## amorphous In-Ga oxide (In:Ga = 1:1), Ga atom (bonded to 4 O; 2.74 Å from the defect) at interstitial H (charge +1; as a hydroxyl; nearest metals Ga at 2.5 Å, Ga at 2.7 Å, In at 2.7 Å, In at 2.7 Å and Ga at 2.8 Å)
HSE06 on r2SCAN geometries results
remark: such values missed their lab check; a learned potential made the glass
C_Q (e²qQ/h) of ⁷¹Ga: 31.3 MHz

## substitutional N on the O site in a Mo(110)/monoclinic HfO<sub>2</sub>(010)/Mo(110) stack with 5.6 excess O atoms per nm², 3-fold Hf-coordinated site in m-HfO<sub>2</sub>, 7.3 Å from the electrode's outermost plane at interface 1, 9.4×10¹³ cm⁻²
DFT (r2SCAN) results
remark: one site in one model
charge state of the defect when the electrode sets the Fermi level: -1 e
number of electrons transferred from the defect to the electrode (Bader): -0.37
QTAIM atomic charge of N: -1.67 e
N–Hf bond length, the shortest bond of the N atom: 1.99 Å

## PO* + * → O* + P* on Rh(111), with * a surface site
harmonic transition-state theory on r2SCAN+rVV10//rev-vdW-DF2 results
remark: the same calculation in rev-vdW-DF2 missed its lab check on barriers; the slab's lower magnetic state isn't used
log10 of the rate constant of the forward reaction in s⁻¹ at 200 °C: -2.9
log10 of the rate constant of the forward reaction in s⁻¹ at 300 °C: -0.2
log10 of the rate constant of the forward reaction in s⁻¹ at 400 °C: 1.7
log10 of the reverse reaction rate per site in s⁻¹ at unit coverages and 300 °C: 1.8

## gas-phase reaction SiH(NMe2)3 + NH3 → SiH(NH2)(NMe2)2 + HNMe2
CCSD(T)//PBE0-D3(BJ) results
remark: not checked against measurements; the barrier from the reactants' complex may be much higher
single-step enthalpy of the transition state relative to separated reactants at 298 K: 109.7 kJ mol⁻¹

## the gas-phase reaction ReCl → Re + Cl
a collision-limit estimate on PBE0-D3(BJ) results
remark: not checked against measurements; a ground state's spin is unsure
log10 of an upper bound on the high-pressure rate constant in s⁻¹ at 200 °C: -20.2
log10 of an upper bound on the high-pressure rate constant in s⁻¹ at 300 °C: -14.2
log10 of an upper bound on the high-pressure rate constant in s⁻¹ at 400 °C: -9.9

## clean Ru(0001), reaction [CH3O3S]* + Hf(NMe2)4 → NMe2* + [CH3O3S]Hf(NMe2)3* (Hf(NMe2)4 = tetrakis(dimethylamido)hafnium) at a full inhibitor layer of methanesulfonic acid (bound by MeSO3H → CH3SO3* + ½ H2; 5.7 per nm²), A = 1.57 nm², P = 10 Pa
transition-state theory on optB88-vdW//r2SCAN+rVV10 results
remark: not checked against measurements; a surface atom is drawn up, over an unknown barrier; from a constrained structure, not a true saddle; includes a rearrangement of the surface; with estimated vibrations
log10(k/s⁻¹) from the adsorbed state at 250 °C: -35.3

## unsupported (100) nanosheet comprising 8 cationic layers of t-ZrO<sub>2</sub> (P42/nmc), planes indexed using lattice constants 3.6, 3.6, 5.2 Å, after adsorption of 1 H<sub>2</sub>O on each face of the 37 Å² cell
r2SCAN+rVV10 results
remark: not checked against measurements; it may have no barrier to the lower form; sensitive to the arrangement of H; only metastable; the k-mesh can miss a band edge
mean IE of the two faces: 6.63 eV
electron affinity averaged over both surfaces: 2.17 eV
calculated bandgap (counting any surface states): 4.47 eV

## homogeneous gas-phase protolytic reaction between GaF<sub>3</sub> and N<sub>2</sub>H<sub>4</sub> producing Ga(NH<sub>2</sub>NH)F<sub>2</sub> and HF
collision-limit rate theory on PW6B95-D3(BJ)//ωB97X-D3(BJ) results
remark: the same calculation in ωB97M-V missed its lab check on rates; no saddle was found, and the real rate may be far lower; the pair may be trapped as a complex
log10 k<sub>∞</sub> at 100 °C (upper limit, k<sub>∞</sub> in cm³ molecule⁻¹ s⁻¹): -13.8
log10 k<sub>∞</sub> at 200 °C (upper limit, k<sub>∞</sub> in cm³ molecule⁻¹ s⁻¹): -12.8
log10 k<sub>∞</sub> at 300 °C (upper limit, k<sub>∞</sub> in cm³ molecule⁻¹ s⁻¹): -12.2
log10 k<sub>∞</sub> at 400 °C (upper limit, k<sub>∞</sub> in cm³ molecule⁻¹ s⁻¹): -11.7

## gas-phase reaction Mg(NEtMe)2 + NH3 → Mg(NH2)(NEtMe) + HNEtMe
ωB97M-V//PBE0-D3(BJ) results
remark: not checked against measurements
enthalpy of reaction at 298 K: -4.0 kJ mol⁻¹
Δ<sub>r</sub>G (298 K, 1 bar): -17 kJ mol⁻¹
Δ<sub>r</sub>G (500 K, 1 bar): -27 kJ mol⁻¹
Δ<sub>r</sub>G (700 K, 1 bar): -38 kJ mol⁻¹

## a-HfO<sub>2</sub> slab with 6.7 surface OH per nm², reaction HfCl4 → HfCl3* + Cl* at a full inhibitor layer of trimethoxy(phenyl)silane (bound by SiPh(OMe)3 + H* → SiC8H11O2* + CH4O; 2.5 per nm²), A = 1.19 nm², P = 10 Pa
transition-state theory on HSE06-D3(BJ)//r2SCAN+rVV10 results
remark: not checked against measurements; an unconfirmed saddle; one patch of a glass that a learned potential made; the product can fall back, so it assumes a further step that takes 1 s; with estimated vibrations
log10 of the site-normalized net reaction rate in s⁻¹ at 150 °C, with competing channels neglected: -20.5
log10 of the site-normalized net reaction rate in s⁻¹ at 250 °C, with competing channels neglected: -19.2
log10 of the site-normalized net reaction rate in s⁻¹ at 350 °C, with competing channels neglected: -18.2

## α-quartz SiO2 in P3221, Al on Si's site next to interstitial F, charge +1, spin 1/2, about C1 symmetry, nucleus: Si with 4 O at 1.59 to 1.66 Å, 1.66 Å from the atom with the most spin
r2SCAN on HSE06 geometries results
remark: a lower, rearranged state exists; HSE06, which gave the structure, may spread the hole too far; the isotropic part lacks core polarization
²⁹Si Fermi contact term: 21.3 MHz
silicon-29 dipolar hyperfine coupling constant (A∥ − A<sub>iso</sub>)/2: 0.27 MHz

## exchange reaction WO<sub>2</sub>Cl<sub>2</sub>(g) + Zn(C<sub>2</sub>H<sub>5</sub>)<sub>2</sub>(g) → WO<sub>2</sub>(C<sub>2</sub>H<sub>5</sub>)Cl(g) + Zn(C<sub>2</sub>H<sub>5</sub>)Cl(g)
ωB97X-D3(BJ) results
r(W–C) for the bond formed in the first product: 2.10 Å
MBO(W–C) for the new bond in the first product: 1.02
Hirshfeld partial charge on the W atom of the first product: 0.78 e
new Zn–Cl bond length in the second product: 2.11 Å
BO_Mayer(Zn–Cl) of the new bond in product 2: 1.02
Hirshfeld (stockholder) charge on the second product's Zn atom: 0.50 e

## Os<sub>2</sub>Al<sub>3</sub>-type Ru<sub>2</sub>Al<sub>3</sub> 78° (1 -2 11)/(6 1 -11) asymmetric GB
r2SCAN + Landauer transport results
remark: this method missed its lab check on pure metals' clean boundaries; a form of nearly equal energy has another resistance
AR: 3.89 fΩ m²
mean probability of electron backscattering into the (1 -2 11) grain for incidence from that grain: 60.6 %
mean probability of electron backscattering into the (6 1 -11) grain for incidence from that grain: 65.5 %
Landauer conductance per unit area: 0.1619 ×10¹⁵ S/m²

## wurtzite AlN in P63mc, interstitial Si, in the lowest form on its migration path
hybrid DFT (HSE06) results
remark: depends on the cell's size; a rival form or path lies close; not checked against measurements
P<sub>min</sub> (q = +4, E<sub>F</sub> at VBM), lowest principal value of the elastic dipole tensor P<sub>ij</sub> (P > 0 for expansion): -3.9 eV
intermediate principal double-force moment of the defect (elastic dipole, positive = expansive), charge +4, Fermi level at the top of the valence band: -1.7 eV
P<sub>max</sub>(q = +4, E<sub>F</sub> = E<sub>VBM</sub>), largest eigenvalue of the elastic dipole tensor (positive = expansion): 28.8 eV

## polar AbA BcB configuration of parallel bilayer WS<sub>2</sub>, P<sub>⊥</sub> = 2 GPa, sites bottom → top, anions uppercase
rev-vdW-DF2 results
remark: not checked against measurements
ΔV (top vacuum − bottom vacuum): -90.2 mV
rigid-layer shear (C) mode frequency: 23.1 cm-1
LB mode frequency (rigid-layer approximation): 39.7 cm-1
VB splitting at K (top two bands): 104 meV
V<sub>top</sub> − V<sub>bottom</sub> (mean electrostatic potential at each layer's atoms): -88.8 mV

## the gas-phase abstraction SiH2Cl2 + CF3 → SiHCl2 + CHF3
transition-state theory with Eckart tunneling on PW6B95-D3(BJ)//ωB97X-D3(BJ) results
log₁₀ of the rate coefficient in cm³ molecule⁻¹ s⁻¹ at 100 °C in the high-pressure limit: -15.0
log₁₀ of the rate coefficient in cm³ molecule⁻¹ s⁻¹ at 200 °C in the high-pressure limit: -14.6
log₁₀ of the rate coefficient in cm³ molecule⁻¹ s⁻¹ at 300 °C in the high-pressure limit: -14.3
log₁₀ of the rate coefficient in cm³ molecule⁻¹ s⁻¹ at 400 °C in the high-pressure limit: -14.1